{"formula": "a-In-Ga-O (cation ratio In:Ga = 1:5)", "case": "Ga atom (neighbours O at 1.86, 1.90, 1.90, 1.91 and 2.05 Å; nearest metal Ga at 2.67 Å; 2.1 Å from the defect) at an O vacancy (charge +2; the missing O was bonded to 3 Ga; nearest metals Ga at 2.1 Å, Ga at 2.5 Å, Ga at 2.8 Å, Ga at 3.1 Å and Ga at 3.2 Å)", "xc": "HSE06 ΔSCF on r2SCAN geometries", "remark": "not checked against measurements; a learned potential made the glass; without the cell's charged background, about 0.2 eV higher per unit of positive charge", "Ga 2p BE shift vs. mean Ga BE of the defect-free film [eV]": 0.00}
{"formula": "Ge dangling bond (back-bonds to two Ge and one Si) near the interface of SiO2 on strain-relaxed Si0.25Ge0.75(001)", "case": "0.5 Å into the Si0.25Ge0.75 from interface 2, total charge 0, reaction: Ge• + HF → Ge-F + H", "xc": "LC-ωPBE", "remark": "one path at one site in one model; the released atom ends up bonded, not free; not checked against measurements", "E_IS − E(DB⁰) − E(HF, gas) [eV]": 0.01, "E_TS − E(DB⁰) − E(HF, gas) [eV]": 1.43, "energy of the final state with respect to the neutral dangling bond plus free HF [eV]": -0.29}
{"formula": "aqueous In(OH)2(H2O)-NHIn(OH)2(H2O) + H3PO4 reaction (In–N cleavage, InN cluster model)", "case": "pathway with the entering group first bound to the metal, at 1 M etchant with 3 more explicit waters", "xc": "ωB97M-V/SMD//B3LYP-D4", "remark": "this method missed its lab check; includes the metal's uptake of water; the metal may hold too few waters; forms with a further bridge, which can be much lower, were left out", "Gibbs free energy of the first transition state (In-O bond formation) relative to the separated reactants at 25 °C [kJ/mol]": -72.8, "intermediate free energy referenced to the free reactants (bond not yet broken, entering group other than water bonded to the metal, 25 °C) [kJ/mol]": -113.0, "G_rel of transition state 2 (H transfer and In–N bond rupture, 25 °C, zero at the isolated reactants) [kJ/mol]": -36.4, "relative free energy of the product complex (PC) at 25 °C, with the sum of the isolated reactants set to zero [kJ/mol]": -124.5}
{"formula": "α-cristobalite SiO2(101) with 4.9 NH2 per nm²", "case": "etch step (*O)2SiF2 + HCl(g) → (*O)SiClF2 + *OH (HCl breaking the Si-O back bond; once the site has reacted with 1 HF), 1.63 nm² cell", "xc": "transition-state theory on rev-vdW-DF2//r2SCAN+rVV10", "remark": "r2SCAN+rVV10 missed its lab check on barriers; a proton is already shared or passed in the adsorbed state; the surface is metastable, as it has a lower form", "decadic logarithm of the barrier-crossing rate constant in s⁻¹ from the adsorbed state at 25 °C": -13.9, "decadic logarithm of the barrier-crossing rate constant in s⁻¹ from the adsorbed state at 250 °C": -2.7, "decadic logarithm of the barrier-crossing rate constant in s⁻¹ from the adsorbed state at 600 °C": 3.4}
{"formula": "elementary step CH3OH(ad) → CH3O(ad) + H(ad) on acac-modified Ru(10-15) (ligand density 1.8 nm⁻²)", "case": "1.69 nm² cell, acac: acetylacetonate", "xc": "RPBE//rev-vdW-DF2", "remark": "the barrier may be too high, as the path starts above the reactants' lowest state; the clean surface's cell may differ in width", "ΔE_a,app (covered − clean), with gas-phase reference states [eV]": 0.22}
{"formula": "Si–O bond-breaking reaction of the SiO2 model cluster Si(OSiH3)3-OSiH3 with HF and HCl in water", "case": "3 additional explicit water molecules, 1 M preassociated etchant, associative pathway", "xc": "ωB97M-V/C-PCM//B3LYP-D4", "remark": "this method missed its lab check; in ωB97M-V/SMD it lies below a neighboring minimum, so is no barrier from that side", "Gibbs free energy of the second transition state (H transfer) relative to the separated reactants at 25 °C [kJ/mol]": 69.6}
{"formula": "indium gallium zinc oxide (InGaZnO4)", "sg": "P2/m", "case": "complex of a vacancy on the Ga sublattice and In-site Hf (V_Ga–Hf_In), ordered cations, on the In site with 6 O neighbours (mean 2.19 Å), spin 0 μB at q = +2 and 1 μB at q = +1, metastable configuration at q = +2 and +1", "xc": "HSE06 + one-dimensional multiphonon theory", "remark": "the same atoms are lower as another defect; the spin is unsure; may be a broken-symmetry spin state; the carrier changes its orbital on the way; from an extrapolated curve; such values missed their lab check badly, and real capture can be far faster", "hole capture cross-section σ_p at 300 K via direct multiphonon emission, defect charge q = +1 before capture [cm²]": 1.7e-18, "hole capture cross-section σ_p at 150 K via direct multiphonon emission, defect charge q = +1 before capture [cm²]": 1.8e-19, "hole capture cross-section σ_p at 450 K via direct multiphonon emission, defect charge q = +1 before capture [cm²]": 4.5e-18, "hole trapping coefficient at 300 K via direct multiphonon emission, trap charge state +1 prior to capture [cm³/s]": 1.4e-11, "thermal activation energy of σ_p near 300 K, hole capture by the defect in charge state +1 [eV]": 0.07}
{"formula": "bare Co(0001)", "case": "surface Co atom (bonded to 9 Co, and to O of the adsorbate; 0.2 Å above the adsorbate-free surface's top heavy atom) beside intact adsorbed MeSO3H, coverage 1.19 per nm²", "xc": "r2SCAN ΔSCF on r2SCAN+rVV10 geometries", "remark": "its lab check passed, but had no case like this; its calibration, in a metal, may not carry over; at best metastable, as a reacted form is lower; about the mean of a spin-split line", "E_B(Co 2p3/2) (E_F = 0, calibrated to one experimental line) [eV]": 778.28}
{"formula": "tungsten impurity at the CSL Σ3 (112)[1-10] symmetric tilt boundary in face-centred cubic copper", "case": "one impurity atom per 0.63 nm²", "xc": "r²SCAN", "remark": "only its sign was checked against measurements", "change in Griffith work of interfacial separation per solute atom (Rice-Wang, negative if embrittling), solute at the energetically preferred site on either fracture surface [eV]": 0.13, "change in work of separation per area, solute in the most favourable surface site on either side of the fracture [J/m2]": 0.03}
{"formula": "formation of SiH3* and SiH2* from SiH3SiH2* on the Si-terminated (110) face of Mo3Si precoated with silicon at 14.8 at./nm²", "case": "supercell area of 1.35 nm²", "xc": "harmonic transition-state theory on RPBE//rev-vdW-DF2", "remark": "the layer has a lower arrangement that the search missed", "log10 k_f(200 °C) in s⁻¹": 2.1, "log10 k_f(300 °C) in s⁻¹": 3.9, "log10 k_f(400 °C) in s⁻¹": 5.1}
{"formula": "Si3H8 adsorbate on the Co/Si-terminated CoSi(100) slab with a pre-existing Si adlayer of 13.7 atoms nm⁻²", "case": "supercell area of 1.17 nm²", "xc": "r2SCAN+rVV10//rev-vdW-DF2", "remark": "the same calculation in rev-vdW-DF2 missed its lab check on clean surfaces; an adsorbate has partly split; an adsorbed state may be short-lived; it may split as it lands; the slab's lower magnetic state isn't used; it binds differently on the clean surface", "ΔE_ads relative to the clean surface (positive = weaker adsorption) [eV]": 3.45}
{"formula": "the reactant complex of the gas-phase ligand exchange MoCp2Cl2 + AlH3 → MoHCpCl2 + AlH2Cp", "case": "singlet", "xc": "PBE0-D3(BJ)//ωB97X-D3(BJ)", "remark": "not checked against measurements", "enthalpy relative to the separated reactants at 298 K [kJ/mol]": -112.0}
{"formula": "SiO2 on the polar faces of 4H-SiC (model 3)", "case": "Si atom (bonded to 2 O at 1.66 Å, 1 C at 1.89 Å and 1 Si at 2.50 Å; 1.4 Å from the defect's centre; 1.2 Å into the amorphous SiO2 from the interface at the C face (000-1) of 4H-SiC) at an O vacancy (charge 0; 1.7 Å into the amorphous SiO2 from the interface at the C face (000-1) of 4H-SiC) in a stack", "xc": "HSE06 ΔSCF", "remark": "atoms' shifts narrowly missed their lab check; one small model of the interface; the frozen core made Si's shifts 12% too large in test molecules", "Si 2p BE shift vs. the same atom without the defect [eV]": -0.60}
{"formula": "amorphous In-Ga-Zn oxide (In:Ga:Zn = 1:3:6)", "case": "O atom (of a hydroxyl; neighbours Ga at 1.96 Å (which has 5 O), Zn at 2.11 Å (5 O); H at 0.981 Å; 0.98 Å from the defect) at interstitial H (charge -1; as a hydroxyl; nearest metals Ga at 2.5 Å, Zn at 2.7 Å, Ga at 2.8 Å, Zn at 2.9 Å and In at 2.9 Å)", "xc": "r2SCAN ΔSCF", "remark": "a learned potential made the glass; metals trap two of the electrons, and in HSE06 such forms are almost never as stable as charge +1; includes a lasting rearrangement of the glass; without the cell's charged background, about 0.2 eV higher per unit of positive charge", "O 1s BE shift vs. mean O BE of the defect-free film [eV]": -0.03}
{"formula": "NbAl3", "sg": "I4/mmm", "case": "Ti on Al's site, the lowest of the inequivalent sites", "xc": "optB86b-vdW on r2SCAN geometries", "remark": "not checked against measurements", "Ti impurity formation energy, referenced to bulk Ti and bulk Al [eV]": 0.50}
{"formula": "hydroxylated (111) surface of MgO bearing 13.1 bridging OH groups per nm², following replacement of 3.3 of these groups per nm² with fluorine", "case": "0.92 nm² supercell", "xc": "r2SCAN+rVV10", "E_VBM − E_vac for the upper half of the slab [eV]": -4.70, "LUMO level of the upper half of the slab relative to vacuum [eV]": -0.53}
{"formula": "bare Ga2O3(010) in its β phase", "case": "ordered monolayer of the alcohol C4H10O (R-OH → RO* + H*, R = butyl, H* on a surface anion), 4.37 molecules/nm², 3 per cell", "xc": "optB88-vdW on rev-vdW-DF2 geometries", "remark": "this kind of calculation missed its lab check; such changes were mostly too negative; includes a rearrangement of the surface", "work function change upon coating (vacuum level shift, no band bending) [eV]": -1.26}
{"formula": "hafnium zirconium oxide (HfZrO4)", "sg": "Pc", "case": "Hf-site La (La_Hf), total magnetic moment 3 μB for q = +2 and 2 μB for q = +1", "xc": "HSE06", "remark": "the same atoms are lower as another defect; the spin is unsure; such values missed their lab check", "effective harmonic phonon energy of the q = +2 potential energy curve in the +2/+1 configuration coordinate diagram [meV]": 28, "lattice relaxation energy in charge state +1, starting from the relaxed structure of charge state +2 [eV]": 1.26, "Huang–Rhys S of the final charge state +1 after a vertical transition at the geometry of charge state +2": 35, "effective harmonic phonon energy of the q = +1 potential energy curve in the +2/+1 configuration coordinate diagram [meV]": 30, "luminescence band width at 0 K for capture of an electron by the defect with charge +2 [eV]": 0.55}
{"formula": "2H-phase MoS2 (P63/mmc) with 2.08% Sb-for-S substitution (dopant concentration 7.7×10²⁰ cm⁻³)", "case": "layered bulk, neutral dopants in a periodic supercell, undoped r2SCAN+rVV10 lattice parameters, without SOC", "xc": "LAK on r2SCAN+rVV10 geometries", "remark": "not checked against measurements", "energy shift on doping of the lowest component of the split conduction band minimum [eV]": -0.007, "spectral weight (split conduction band edge, lowest level) [%]": 86, "E(2nd-lowest split CBM level, doped) − E_CBM(undoped) [eV]": 0.112, "spectral weight of the second-lowest CBM-derived level [%]": 9}
{"formula": "a-In–Ga–Zn–O with cation ratio In:Ga:Zn = 1:4:1", "case": "Zn atom (neighbours O at 1.93, 2.06, 2.08 and 2.10 Å; H at 1.68 Å; nearest metal Ga at 2.96 Å; 1.68 Å from the defect) at an O vacancy holding one H (charge -1; as H on metal; the missing O was bonded to 2 Ga and 1 Zn; nearest metals Ga at 1.5 Å, Ga at 1.5 Å, Zn at 2.1 Å, Zn at 3.5 Å and Zn at 3.6 Å)", "xc": "LAK on r2SCAN geometries", "remark": "such values missed their lab check; a learned potential made the glass; metals trap two of the electrons, and in HSE06 such forms are almost never as stable as charge +1", "⁶⁷Zn NMR quadrupolar coupling parameter C_Q [MHz]": -9.2, "EFG asymmetry parameter η": 0.83}
{"formula": "single titanium adatom at an A-type step, with its square microfacet, on Pt(111)", "xc": "PBEsol", "remark": "the same calculation in r2SCAN+rVV10 missed its lab check on metal adatoms", "step-foot adsorption energy, E_ads = E(slab+atom) − E(slab) − E(atom) [eV]": -8.494}
{"formula": "alpha-Al2O3", "sg": "R-3c", "case": "Ga on Al's site next to interstitial Cu, charge +1, atom: Ga with 6 O at 1.87 to 2.12 Å, part of the defect", "xc": "PBEsol ΔSCF on r2SCAN geometries", "remark": "such values missed their lab check, which had only other elements", "Ga 2p XPS chemical shift vs. Ga on the Al site (q = 0) [eV]": 0.57}
{"formula": "a shorted capacitor of tetragonal (P4mm) PbZr0.5Ti0.5O3 (001) between Ni(001) electrodes", "case": "16 cation planes thick, ending in (Zr,Ti)O2 below and PbO above, ordered alloy, fcc Ni strained to fit the film, single domain, at the bottom electrode", "xc": "PBEsol on r2SCAN+rVV10 geometries", "remark": "the same calculation in r2SCAN+rVV10 missed its lab check; an interface reacted; carriers spilled into the film in r2SCAN+rVV10, so barriers and fields reflect a pinned band edge, not the interface; includes any change in the interface's bonding", "Δφ_Bn on switching P from pointing toward the electrode to pointing away from it [eV]": 1.49}
{"formula": "β-phase Si3N4(0001) at coverages of 6.0 NH2 nm⁻² and 6.0 NH nm⁻²", "case": "reaction Ga-N-H* + SiH2I2 → Ga-N-SiH2I* + HI (next cycle's ligand exchange; following N-H* + GaMe3 → N-GaMe2* + CH4 and then N-GaMe2* + NH3 → N-GaMe(NH2)* + CH4 and then N-GaMe(NH2)* + NH3 → N-Ga(NH2)2* + CH4; the grafted Ga is bonded to one N and one NH2 of the surface), cell area 1.50 nm²", "xc": "HSE06-D3(BJ)//r2SCAN+rVV10", "remark": "r2SCAN+rVV10 missed its lab check on barriers; a higher saddle may lie on the way", "E(TS) − E(adsorbed reactants) [eV]": 1.58, "barrier height measured from the separated reactants [eV]": -0.33, "E_a,rev from an intermediate [eV]": 1.53, "overall E_a (max. rise from any state to a later state, incl. desorption) [eV]": 1.71}